{"compound": "Ba3Zn2Sn4", "space_group": "C2/m", "method": "DFT (PBEsol)", "volume [Å³/atom]": 31.5}
{"compound": "kotulskite (PdTe)", "space_group": "P63/mmc", "system": "(10-10) surface, 10.8 Å film", "method": "r2SCAN+rVV10", "remark": "doubtful: it includes the strain energy of another functional's geometry", "surface energy [J/m2]": 0.66}
{"compound": "(110) orthorhombic Sr₂ZnPAs surface", "space_group": "Cmc2₁, no. 36", "system": "8.2 Å film", "method": "DFT (r2SCAN)", "theoretical smallest direct gap [eV]": 1.435}
{"compound": "tetragonal Co₂B", "space_group": "I4/mcm, no. 140", "system": "Si atom occupying a Co lattice site (Si(Co)), 25% Si", "method": "DFT (r2SCAN)", "density of states within about 0.4 eV of the Fermi level [states/eV per atom]": 0.527, "spin polarisation near the Fermi level [%]": -29.84, "net spin moment of the cell [μB]": 1.51, "largest spin moment on one atom [μB]": 0.729}
{"compound": "(112̄0) trigonal Mn₂ZnO₆ surface", "space_group": "P3̄1m, no. 162", "system": "9.6 Å film", "method": "vdW-DF-cx", "magnetic moment [μB/atom]": 0.44}
{"compound": "TaMoS3Se", "space_group": "P3m1", "system": "As substituting for Se (next to 3 Ta), 1 in 6", "method": "rVV10", "density of states within about 0.4 eV of the Fermi level [states/eV per atom]": 0.405}
{"compound": "(0001) rhombohedral Pd surface", "space_group": "R3̄m, no. 166", "system": "20.4 Å film", "method": "MS1", "work function [eV]": 5.21, "experiment": "Pd (Fm-3m): work function 5 eV (polycrystal, outgassed and annealed at high temperature in high vacuum)"}
{"compound": "tetragonal YPdAuAg", "space_group": "I4̄m2, no. 119", "method": "DFT (r2SCAN)", "lattice constant a [Å]": 4.234, "lattice constant c [Å]": 8.397}